First-principles data

BiSb5Se6 (P3m1), at the lattice parameters of BiSb5Te6 by PBE+D3(BJ) → mean nearest-neighbor separation 2.915 angstrom, mean radius of the first coordination shell around the selenium site 3.056 angstrom
Si5Ge3Sn2 (R3m), +1.5% biaxial strain in the (0001) plane, other dimensions held by DFT-PBE → mean nearest-neighbor separation 2.479 angstrom, min. Sn–1NN distance 2.604 angstrom, maximum first-shell Sn–neighbour separation r_max 2.639 angstrom
Bi-IV (Cmce), +1% biaxial strain in the (100) plane, other dimensions held by DFT-PBEsol → mean nearest-neighbor separation 3.300 angstrom, min. Bi–1NN distance 3.265 angstrom, maximum first-shell Bi–neighbour separation r_max 3.719 angstrom
Sb2Te3, sheet, +1.6% uniaxial strain along a shortest lattice vector, other dimensions held by DFT-PBE → mean nearest-neighbor separation 3.055 angstrom, z_max − z_min of the atomic positions 7.353 angstrom, min. Te–1NN distance 3.019 angstrom, maximum first-shell Te–neighbour separation r_max 3.199 angstrom
InSbSeTe2, isolated sheet, isotropic in-plane strain of +0.5% by DFT-PBE → mean nearest-neighbor separation 2.953 angstrom, z_max − z_min of the atomic positions 6.793 angstrom, min. Sb–1NN distance 2.996 angstrom, maximum first-shell Sb–neighbour separation r_max 3.032 angstrom
delta-MoN (P63mc), +4.5% shear strain between [0001] and [1-100] by DFT-PBEsol (remark: doubtful: the cells may differ in a second way, such as a distortion that only some of them made, so their differences needn't come from the stated change) → mean nearest-neighbor separation 2.111 angstrom, min. Mo–1NN distance 2.097 angstrom, maximum first-shell Mo–neighbour separation r_max 2.231 angstrom
SiO2 (Pna21), +1.6% [001] uniaxial strain, lateral dimensions fixed by DFT-PBEsol → mean nearest-neighbor separation 1.618 angstrom, min. O–1NN distance 1.618 angstrom, maximum first-shell O–neighbour separation r_max 1.620 angstrom
LaYNb2O8 (C2), (010) biaxial strain, ε_∥ = +4.5%, ε_⊥ = 0 by DFT-PBEsol → mean nearest-neighbor separation 1.984 angstrom, min. O–1NN distance 1.862 angstrom, maximum first-shell O–neighbour separation r_max 1.928 angstrom
FeRhGe (P-62m), strained +4.5% in shear between [11-20] and [1-100] by DFT-PBEsol → mean nearest-neighbor separation 2.450 angstrom, min. Ge–1NN distance 2.380 angstrom, maximum first-shell Ge–neighbour separation r_max 2.664 angstrom
Sc2InGaO6 (Cm), +1.5% [010] uniaxial strain, lateral dimensions fixed by DFT-PBE → mean nearest-neighbor separation 1.994 angstrom, min. In–1NN distance 2.049 angstrom, maximum first-shell In–neighbour separation r_max 2.306 angstrom
PbS, sheet by DFT-PBEsol → mean nearest-neighbor separation 2.659 angstrom, z_max − z_min of the atomic positions 2.802 angstrom, length of lattice vector a 4.165 angstrom, mean distance between the sulfur site and the 5 closest atoms 2.891 angstrom
Y2PbTiO6 (R32), at the lattice parameters of Y2PbZrO6 by DFT-PBEsol → mean nearest-neighbor separation 2.043 angstrom, mean distance between the titanium site and the 3 closest atoms 1.821 angstrom
InBAlN3 (P21), -3.6% [010] uniaxial strain, lateral dimensions fixed by DFT-PBEsol → mean nearest-neighbor separation 1.717 angstrom, min. B–1NN distance 1.568 angstrom, maximum first-shell B–neighbour separation r_max 1.612 angstrom
Nb2Co3Ag (R-3m), -1.5% [1-100] uniaxial strain, lateral dimensions fixed by DFT-PBE → mean nearest-neighbor separation 2.550 angstrom, min. Nb–1NN distance 2.795 angstrom, maximum first-shell Nb–neighbour separation r_max 3.089 angstrom
Sn4Si4C5Ge3 (P3m1), (0001) biaxial strain, ε_∥ = +2.4%, ε_⊥ = 0 by rev-vdW-DF2 → mean nearest-neighbor separation 2.120 angstrom, min. Sn–1NN distance 2.157 angstrom, maximum first-shell Sn–neighbour separation r_max 2.385 angstrom
Cd2ZnTe3 (Cm), +1% [001] uniaxial strain, lateral dimensions fixed by DFT-PBE → mean nearest-neighbor separation 2.765 angstrom, min. Zn–1NN distance 2.702 angstrom, maximum first-shell Zn–neighbour separation r_max 2.752 angstrom
ordered Hf0.4Zr0.6C (R-3m), -1.5% [1-100] uniaxial strain, lateral dimensions fixed by DFT-PBEsol → mean nearest-neighbor separation 2.294 angstrom, min. C–1NN distance 2.286 angstrom, maximum first-shell C–neighbour separation r_max 2.327 angstrom
CuCrO2 (C2/m), at the lattice parameters of PdCrO2 by DFT-PBE → mean nearest-neighbor separation 1.971 angstrom, mean distance between the copper site and the 2 closest atoms 1.955 angstrom
HgV2P4O14 (P-1), (010) biaxial strain, ε_∥ = -3%, ε_⊥ = 0 by DFT (r2SCAN) → mean nearest-neighbor separation 1.586 angstrom, min. V–1NN distance 1.911 angstrom, maximum first-shell V–neighbour separation r_max 2.063 angstrom
rhombohedral BiFeO3 (R3c), (0001) biaxial strain, ε_∥ = +3%, ε_⊥ = 0 by DFT-PBEsol → mean nearest-neighbor separation 2.023 angstrom, min. Bi–1NN distance 2.281 angstrom, maximum first-shell Bi–neighbour separation r_max 2.540 angstrom
columbite TiO2, (001) biaxial strain, ε_∥ = -1.5%, ε_⊥ = 0 by DFT-PBEsol → mean nearest-neighbor separation 1.860 angstrom, min. O–1NN distance 1.860 angstrom, maximum first-shell O–neighbour separation r_max 2.048 angstrom
CoNiGeSi (Pmn21), (001) biaxial strain, ε_∥ = -3.6%, ε_⊥ = 0 by DFT-PBE → mean nearest-neighbor separation 2.258 angstrom, min. Co–1NN distance 2.289 angstrom
MoWO5 (Amm2), at the lattice parameters of HfWO5 by DFT (LDA) → mean nearest-neighbor separation 1.925 angstrom, mean distance between the molybdenum site and the 6 closest atoms 2.002 angstrom
ordered In0.4Ga0.6As (R3m), at the lattice parameters of In2Ga3P5 by DFT-PBEsol → mean nearest-neighbor separation 2.408 angstrom, mean distance between the arsenic site and the 4 closest atoms 2.436 angstrom